Relaxed structures from a DFT study of interstitial Fe at the 30° Shockley partial in Ge (Fd-3m)

They can include metastable forms and reference structures, such as a clean host or a free molecule. Learned potentials proposed many of the starting structures, and made any amorphous part.

The defect in the perfect supercell (FeGe576, net moment 2 μB), relaxed in r2SCAN:
577
Lattice="20.8635 -19.6703 0 20.8635 19.6703 0 0 0 16.0607" pbc="T T T"
Ge 20.864 -17.211 0
Ge 23.182 -16.393 0
Ge 16.228 -13.932 0
Ge 23.181 -13.935 0
Ge 18.546 -13.113 0
Ge 25.499 -13.116 0
Ge 11.591 -10.655 0
Ge 18.546 -10.655 0
Ge 25.499 -10.658 0
Ge 13.909 -9.835 0
Ge 20.864 -9.835 0
Ge 27.82 -9.845 0
Ge 13.909 -7.377 0
Ge 20.864 -7.377 0
Ge 27.795 -7.386 -0.001
Ge 9.273 -6.557 0
Ge 16.227 -6.557 0
Ge 23.182 -6.556 0
Ge 30.112 -6.567 -0.001
Fe 32.452 -5.736 -0.001
Ge 9.273 -4.099 0
Ge 16.227 -4.099 0
Ge 23.182 -4.098 0
Ge 30.115 -4.084 -0.001
Ge 37.1 -4.095 0
Ge 4.637 -3.278 0
Ge 11.591 -3.279 0
Ge 18.545 -3.279 0
Ge 25.5 -3.278 0
Ge 32.456 -3.253 -0.001
Ge 4.637 -0.82 0
Ge 11.591 -0.821 0
Ge 18.545 -0.821 0
Ge 25.499 -0.819 0
Ge 32.454 -0.795 -0.001
Ge 39.411 -0.818 0
Ge 0.002 0.001 0
Ge 6.955 -0.001 0
Ge 13.909 -0.001 0
Ge 20.863 0 0
Ge 27.817 -0.001 0
Ge 34.782 0.001 0
Ge 6.955 2.457 0
Ge 13.91 2.457 0
Ge 20.864 2.458 0
Ge 27.818 2.458 0
Ge 34.774 2.46 0
Ge 9.273 3.276 0
Ge 16.228 3.275 0
Ge 23.181 3.279 0
Ge 30.136 3.279 0
Ge 37.092 3.28 0
Ge 9.271 5.734 0
Ge 16.229 5.733 0
Ge 23.182 5.737 0
Ge 30.136 5.737 0
Ge 11.591 6.549 0
Ge 18.546 6.556 0
Ge 25.5 6.557 0
Ge 32.454 6.557 0
Ge 11.591 9.005 0
Ge 18.546 9.015 0
Ge 25.5 9.016 0
Ge 13.905 9.824 -0.001
Ge 20.864 9.835 0
Ge 27.818 9.836 0
Ge 13.934 12.276 0
Ge 20.868 12.294 0
Ge 27.819 12.294 0
Ge 16.236 13.121 -0.001
Ge 23.185 13.114 0
Ge 23.183 15.572 0
Ge 18.553 16.394 0
Ge 19.706 -16.39 2.008
Ge 19.705 -13.932 2.008
Ge 26.658 -13.936 2.008
Ge 15.068 -13.113 2.007
Ge 22.023 -13.113 2.008
Ge 15.068 -10.655 2.007
Ge 22.023 -10.655 2.007
Ge 28.978 -10.66 2.009
Ge 10.432 -9.835 2.007
Ge 17.386 -9.835 2.007
Ge 24.341 -9.835 2.008
Ge 10.432 -7.377 2.007
Ge 17.386 -7.377 2.007
Ge 24.339 -7.376 2.009
Ge 31.285 -7.394 2.026
Ge 12.75 -6.557 2.007
Ge 19.704 -6.557 2.007
Ge 26.656 -6.552 2.015
Ge 33.626 -6.565 2.024
Ge 5.796 -4.098 2.008
Ge 12.75 -4.099 2.007
Ge 19.704 -4.099 2.007
Ge 26.658 -4.094 2.01
Ge 33.627 -4.082 2.026
Ge 8.114 -3.279 2.008
Ge 15.068 -3.279 2.007
Ge 22.022 -3.278 2.007
Ge 28.976 -3.277 2.017
Ge 35.944 -3.277 2.004
Ge 1.16 -0.82 2.008
Ge 8.114 -0.821 2.007
Ge 15.068 -0.821 2.007
Ge 22.022 -0.82 2.007
Ge 28.973 -0.819 2.01
Ge 35.937 -0.819 2.009
Ge 3.478 0 2.008
Ge 10.432 -0.001 2.007
Ge 17.386 -0.001 2.008
Ge 24.34 0 2.007
Ge 31.29 0.001 2.015
Ge 38.254 0.003 2.009
Ge 3.477 2.458 2.008
Ge 10.432 2.457 2.008
Ge 17.387 2.457 2.008
Ge 24.34 2.459 2.007
Ge 31.294 2.461 2.009
Ge 38.252 2.46 2.008
Ge 5.795 3.277 2.008
Ge 12.75 3.276 2.008
Ge 19.704 3.278 2.008
Ge 26.658 3.279 2.007
Ge 33.613 3.278 2.008
Ge 12.752 5.734 2.009
Ge 19.705 5.736 2.007
Ge 26.659 5.737 2.007
Ge 33.613 5.737 2.007
Ge 8.113 6.552 2.009
Ge 15.07 6.552 2.008
Ge 22.023 6.557 2.008
Ge 28.977 6.558 2.007
Ge 15.07 9.01 2.005
Ge 22.023 9.015 2.007
Ge 28.977 9.016 2.007
Ge 10.434 9.823 2.003
Ge 17.386 9.835 2.007
Ge 24.341 9.835 2.008
Ge 17.392 12.294 2.005
Ge 24.343 12.294 2.008
Ge 19.709 13.113 2.008
Ge 26.66 13.114 2.008
Ge 19.707 15.572 2.009
Ge 22.025 16.392 2.008
Ge 20.865 -17.211 4.015
Ge 23.183 -16.392 4.015
Ge 16.227 -13.933 4.015
Ge 23.182 -13.933 4.015
Ge 18.545 -13.113 4.015
Ge 25.5 -13.114 4.015
Ge 11.591 -10.655 4.015
Ge 18.545 -10.655 4.015
Ge 25.5 -10.655 4.015
Ge 13.909 -9.835 4.015
Ge 20.863 -9.835 4.015
Ge 27.819 -9.835 4.015
Ge 13.909 -7.377 4.015
Ge 20.861 -7.377 4.016
Ge 27.817 -7.377 4.018
Ge 9.273 -6.557 4.015
Ge 16.227 -6.557 4.015
Ge 23.179 -6.557 4.016
Ge 30.132 -6.549 4.019
Ge 9.273 -4.099 4.015
Ge 16.227 -4.099 4.015
Ge 23.18 -4.098 4.016
Ge 30.132 -4.095 4.021
Ge 37.095 -4.095 4.016
Ge 4.637 -3.278 4.015
Ge 11.591 -3.279 4.015
Ge 18.545 -3.279 4.015
Ge 25.496 -3.276 4.016
Ge 32.446 -3.277 4.02
Ge 4.637 -0.82 4.015
Ge 11.591 -0.821 4.015
Ge 18.546 -0.821 4.015
Ge 25.497 -0.818 4.016
Ge 32.454 -0.819 4.018
Ge 39.412 -0.818 4.016
Ge 0.003 0.001 4.016
Ge 6.955 -0.001 4.015
Ge 13.909 -0.001 4.015
Ge 20.863 0 4.015
Ge 27.815 0.002 4.016
Ge 34.773 -0.001 4.015
Ge 6.955 2.457 4.015
Ge 13.91 2.457 4.016
Ge 20.864 2.458 4.015
Ge 27.817 2.46 4.016
Ge 34.773 2.458 4.015
Ge 9.273 3.276 4.016
Ge 16.228 3.276 4.016
Ge 23.181 3.279 4.015
Ge 30.135 3.281 4.016
Ge 37.091 3.279 4.015
Ge 9.273 5.733 4.016
Ge 16.228 5.735 4.016
Ge 23.182 5.737 4.015
Ge 30.136 5.739 4.016
Ge 11.591 6.552 4.016
Ge 18.546 6.556 4.015
Ge 25.5 6.557 4.015
Ge 32.454 6.557 4.015
Ge 11.589 9.01 4.015
Ge 18.546 9.015 4.015
Ge 25.5 9.015 4.015
Ge 13.908 9.826 4.012
Ge 20.864 9.835 4.015
Ge 27.818 9.836 4.015
Ge 13.92 12.286 4.034
Ge 20.866 12.294 4.016
Ge 27.819 12.294 4.015
Ge 16.235 13.117 4.012
Ge 23.183 13.114 4.016
Ge 23.183 15.572 4.016
Ge 18.549 16.393 4.016
Ge 19.705 -16.392 6.023
Ge 19.704 -13.933 6.023
Ge 26.659 -13.934 6.023
Ge 15.068 -13.113 6.023
Ge 22.022 -13.114 6.023
Ge 15.068 -10.655 6.023
Ge 22.022 -10.655 6.023
Ge 28.977 -10.656 6.023
Ge 10.432 -9.835 6.023
Ge 17.386 -9.835 6.023
Ge 24.34 -9.835 6.023
Ge 10.432 -7.377 6.023
Ge 17.385 -7.377 6.023
Ge 24.338 -7.377 6.023
Ge 31.291 -7.376 6.023
Ge 12.75 -6.557 6.023
Ge 19.703 -6.557 6.023
Ge 26.655 -6.557 6.024
Ge 33.608 -6.553 6.027
Ge 5.797 -4.098 6.023
Ge 12.75 -4.099 6.023
Ge 19.703 -4.099 6.023
Ge 26.656 -4.098 6.023
Ge 33.612 -4.095 6.023
Ge 8.114 -3.279 6.023
Ge 15.068 -3.279 6.022
Ge 22.021 -3.278 6.023
Ge 28.973 -3.276 6.027
Ge 35.932 -3.278 6.022
Ge 1.161 -0.82 6.023
Ge 8.114 -0.821 6.023
Ge 15.068 -0.821 6.022
Ge 22.021 -0.82 6.023
Ge 28.976 -0.817 6.023
Ge 35.932 -0.819 6.023
Ge 3.479 0 6.023
Ge 10.432 -0.001 6.023
Ge 17.386 -0.001 6.022
Ge 24.339 0.001 6.024
Ge 31.294 0.003 6.024
Ge 38.25 0 6.023
Ge 3.478 2.458 6.023
Ge 10.433 2.457 6.023
Ge 17.387 2.457 6.023
Ge 24.34 2.459 6.023
Ge 31.294 2.461 6.023
Ge 38.25 2.459 6.023
Ge 5.796 3.278 6.023
Ge 12.75 3.276 6.023
Ge 19.704 3.278 6.023
Ge 26.658 3.28 6.023
Ge 33.613 3.279 6.023
Ge 12.751 5.734 6.024
Ge 19.705 5.737 6.023
Ge 26.659 5.738 6.023
Ge 33.613 5.737 6.022
Ge 8.114 6.556 6.023
Ge 15.069 6.555 6.024
Ge 22.023 6.557 6.022
Ge 28.976 6.558 6.023
Ge 15.069 9.014 6.023
Ge 22.023 9.015 6.023
Ge 28.977 9.016 6.023
Ge 10.431 9.835 6.022
Ge 17.386 9.835 6.022
Ge 24.341 9.835 6.023
Ge 17.388 12.294 6.023
Ge 24.343 12.294 6.023
Ge 19.707 13.113 6.024
Ge 26.66 13.114 6.023
Ge 19.707 15.572 6.024
Ge 22.024 16.392 6.023
Ge 20.864 -17.212 8.03
Ge 23.182 -16.392 8.03
Ge 16.227 -13.933 8.03
Ge 23.182 -13.934 8.03
Ge 18.545 -13.113 8.03
Ge 25.5 -13.114 8.03
Ge 11.591 -10.655 8.03
Ge 18.545 -10.655 8.03
Ge 25.5 -10.655 8.03
Ge 13.909 -9.835 8.03
Ge 20.863 -9.835 8.03
Ge 27.817 -9.835 8.03
Ge 13.909 -7.377 8.03
Ge 20.862 -7.377 8.03
Ge 27.815 -7.377 8.03
Ge 9.273 -6.557 8.03
Ge 16.226 -6.557 8.03
Ge 23.179 -6.557 8.03
Ge 30.132 -6.557 8.03
Ge 9.273 -4.099 8.03
Ge 16.227 -4.098 8.03
Ge 23.18 -4.098 8.03
Ge 30.136 -4.099 8.03
Ge 37.091 -4.098 8.03
Ge 4.638 -3.278 8.03
Ge 11.591 -3.279 8.03
Ge 18.544 -3.279 8.03
Ge 25.497 -3.278 8.03
Ge 32.453 -3.275 8.03
Ge 4.638 -0.82 8.03
Ge 11.592 -0.821 8.03
Ge 18.545 -0.821 8.03
Ge 25.499 -0.819 8.03
Ge 32.453 -0.817 8.03
Ge 39.41 -0.819 8.03
Ge 0.001 0 8.03
Ge 6.956 0 8.03
Ge 13.909 -0.002 8.03
Ge 20.862 0 8.03
Ge 27.817 0.002 8.03
Ge 34.772 0.001 8.03
Ge 6.955 2.458 8.03
Ge 13.91 2.456 8.03
Ge 20.863 2.459 8.03
Ge 27.817 2.46 8.03
Ge 34.773 2.459 8.03
Ge 9.273 3.277 8.03
Ge 16.228 3.276 8.03
Ge 23.181 3.279 8.03
Ge 30.135 3.281 8.03
Ge 37.091 3.279 8.03
Ge 9.273 5.736 8.03
Ge 16.229 5.734 8.03
Ge 23.182 5.738 8.03
Ge 30.136 5.739 8.03
Ge 11.591 6.556 8.03
Ge 18.546 6.557 8.03
Ge 25.499 6.558 8.03
Ge 32.454 6.557 8.03
Ge 11.591 9.015 8.03
Ge 18.545 9.016 8.03
Ge 25.5 9.016 8.03
Ge 13.908 9.836 8.03
Ge 20.864 9.835 8.03
Ge 27.818 9.836 8.03
Ge 13.908 12.294 8.031
Ge 20.867 12.294 8.03
Ge 27.819 12.294 8.03
Ge 16.227 13.114 8.03
Ge 23.184 13.114 8.03
Ge 23.184 15.572 8.03
Ge 18.546 16.392 8.03
Ge 19.705 -16.392 10.038
Ge 19.704 -13.933 10.038
Ge 26.659 -13.934 10.038
Ge 15.068 -13.113 10.038
Ge 22.022 -13.114 10.038
Ge 15.068 -10.655 10.038
Ge 22.022 -10.655 10.038
Ge 28.977 -10.656 10.038
Ge 10.432 -9.835 10.038
Ge 17.386 -9.835 10.038
Ge 24.34 -9.835 10.038
Ge 10.432 -7.377 10.038
Ge 17.385 -7.377 10.038
Ge 24.338 -7.377 10.037
Ge 31.291 -7.377 10.037
Ge 12.75 -6.557 10.038
Ge 19.703 -6.557 10.038
Ge 26.655 -6.557 10.036
Ge 33.607 -6.552 10.036
Ge 5.797 -4.099 10.038
Ge 12.75 -4.099 10.038
Ge 19.703 -4.099 10.038
Ge 26.656 -4.098 10.037
Ge 33.612 -4.094 10.037
Ge 8.114 -3.279 10.038
Ge 15.068 -3.279 10.038
Ge 22.021 -3.278 10.037
Ge 28.973 -3.275 10.033
Ge 35.932 -3.277 10.039
Ge 1.161 -0.82 10.037
Ge 8.114 -0.821 10.038
Ge 15.068 -0.821 10.038
Ge 22.021 -0.82 10.037
Ge 28.976 -0.817 10.037
Ge 35.932 -0.819 10.038
Ge 3.478 0 10.038
Ge 10.432 -0.001 10.038
Ge 17.386 -0.001 10.038
Ge 24.339 0.001 10.037
Ge 31.294 0.004 10.036
Ge 38.251 0.001 10.038
Ge 3.478 2.458 10.038
Ge 10.433 2.457 10.037
Ge 17.387 2.457 10.038
Ge 24.34 2.459 10.037
Ge 31.294 2.462 10.037
Ge 38.25 2.459 10.038
Ge 5.796 3.278 10.038
Ge 12.751 3.276 10.037
Ge 19.704 3.278 10.038
Ge 26.658 3.28 10.037
Ge 33.613 3.279 10.038
Ge 12.751 5.735 10.037
Ge 19.705 5.737 10.038
Ge 26.659 5.738 10.037
Ge 33.613 5.737 10.038
Ge 8.114 6.556 10.038
Ge 15.069 6.555 10.037
Ge 22.023 6.557 10.038
Ge 28.976 6.558 10.037
Ge 15.069 9.013 10.037
Ge 22.023 9.015 10.038
Ge 28.977 9.016 10.038
Ge 10.431 9.835 10.038
Ge 17.386 9.835 10.038
Ge 24.341 9.835 10.038
Ge 17.388 12.294 10.037
Ge 24.343 12.294 10.038
Ge 19.706 13.114 10.037
Ge 26.66 13.114 10.038
Ge 19.707 15.572 10.037
Ge 22.025 16.392 10.037
Ge 20.865 -17.211 12.045
Ge 23.183 -16.392 12.045
Ge 16.227 -13.933 12.045
Ge 23.182 -13.933 12.045
Ge 18.545 -13.113 12.045
Ge 25.5 -13.114 12.045
Ge 11.591 -10.655 12.046
Ge 18.545 -10.655 12.046
Ge 25.5 -10.655 12.045
Ge 13.909 -9.835 12.046
Ge 20.863 -9.835 12.046
Ge 27.818 -9.835 12.045
Ge 13.909 -7.377 12.046
Ge 20.862 -7.377 12.045
Ge 27.816 -7.377 12.041
Ge 9.273 -6.557 12.046
Ge 16.227 -6.557 12.046
Ge 23.179 -6.557 12.045
Ge 30.13 -6.549 12.039
Ge 9.273 -4.099 12.046
Ge 16.227 -4.099 12.046
Ge 23.18 -4.098 12.045
Ge 30.132 -4.095 12.039
Ge 37.095 -4.094 12.045
Ge 4.637 -3.279 12.045
Ge 11.591 -3.279 12.046
Ge 18.545 -3.279 12.046
Ge 25.496 -3.277 12.044
Ge 32.445 -3.276 12.039
Ge 4.637 -0.82 12.045
Ge 11.591 -0.821 12.046
Ge 18.546 -0.821 12.045
Ge 25.497 -0.818 12.044
Ge 32.454 -0.818 12.041
Ge 39.412 -0.818 12.045
Ge 0.003 0.001 12.045
Ge 6.955 -0.001 12.045
Ge 13.909 -0.001 12.045
Ge 20.863 0 12.045
Ge 27.815 0.003 12.043
Ge 34.773 0 12.045
Ge 6.955 2.457 12.045
Ge 13.91 2.457 12.045
Ge 20.864 2.458 12.045
Ge 27.817 2.46 12.044
Ge 34.773 2.458 12.045
Ge 9.273 3.275 12.045
Ge 16.228 3.277 12.045
Ge 23.181 3.279 12.045
Ge 30.135 3.281 12.045
Ge 37.091 3.279 12.045
Ge 9.273 5.733 12.045
Ge 16.228 5.735 12.044
Ge 23.182 5.737 12.045
Ge 30.136 5.739 12.045
Ge 11.591 6.552 12.044
Ge 18.546 6.557 12.046
Ge 25.5 6.557 12.046
Ge 32.454 6.557 12.046
Ge 11.589 9.01 12.045
Ge 18.546 9.015 12.046
Ge 25.5 9.015 12.045
Ge 13.908 9.826 12.048
Ge 20.864 9.835 12.046
Ge 27.818 9.835 12.046
Ge 13.92 12.286 12.029
Ge 20.866 12.294 12.045
Ge 27.819 12.294 12.046
Ge 16.235 13.118 12.048
Ge 23.183 13.113 12.045
Ge 23.183 15.572 12.045
Ge 18.549 16.394 12.044
Ge 31.283 -7.395 14.032
Ge 26.656 -6.553 14.045
Ge 33.623 -6.563 14.036
Ge 33.627 -4.081 14.032
Ge 28.976 -3.277 14.042
Ge 28.973 -0.819 14.05
Ge 31.29 0.002 14.045
Ge 19.706 -16.39 14.053
Ge 19.705 -13.932 14.053
Ge 26.658 -13.936 14.053
Ge 15.068 -13.113 14.053
Ge 22.023 -13.113 14.053
Ge 15.068 -10.655 14.053
Ge 22.023 -10.655 14.053
Ge 28.978 -10.66 14.051
Ge 10.432 -9.835 14.053
Ge 17.386 -9.835 14.053
Ge 24.341 -9.835 14.053
Ge 10.432 -7.377 14.053
Ge 17.386 -7.377 14.053
Ge 24.339 -7.376 14.052
Ge 12.75 -6.557 14.053
Ge 19.704 -6.557 14.053
Ge 5.796 -4.098 14.053
Ge 12.75 -4.099 14.053
Ge 19.704 -4.099 14.053
Ge 26.657 -4.095 14.05
Ge 8.114 -3.279 14.053
Ge 15.068 -3.279 14.053
Ge 22.022 -3.278 14.053
Ge 35.944 -3.276 14.057
Ge 1.16 -0.82 14.053
Ge 8.114 -0.821 14.053
Ge 15.068 -0.821 14.053
Ge 22.022 -0.82 14.053
Ge 35.937 -0.819 14.051
Ge 3.478 0 14.053
Ge 10.432 -0.001 14.053
Ge 17.386 -0.001 14.053
Ge 24.34 0.001 14.053
Ge 38.254 0.003 14.052
Ge 3.477 2.458 14.053
Ge 10.432 2.457 14.053
Ge 17.387 2.457 14.053
Ge 24.341 2.459 14.053
Ge 31.294 2.461 14.052
Ge 38.252 2.461 14.053
Ge 5.795 3.277 14.053
Ge 12.75 3.276 14.053
Ge 19.704 3.278 14.053
Ge 26.658 3.279 14.053
Ge 33.613 3.278 14.053
Ge 12.751 5.734 14.052
Ge 19.705 5.736 14.053
Ge 26.659 5.737 14.053
Ge 33.613 5.737 14.053
Ge 8.113 6.552 14.052
Ge 15.07 6.552 14.053
Ge 22.023 6.557 14.053
Ge 28.977 6.557 14.053
Ge 15.07 9.01 14.055
Ge 22.023 9.015 14.053
Ge 28.977 9.016 14.053
Ge 10.434 9.823 14.057
Ge 17.386 9.835 14.054
Ge 24.341 9.835 14.053
Ge 17.392 12.294 14.054
Ge 24.342 12.294 14.053
Ge 19.709 13.113 14.053
Ge 26.66 13.114 14.053
Ge 19.708 15.572 14.052
Ge 22.025 16.392 14.053
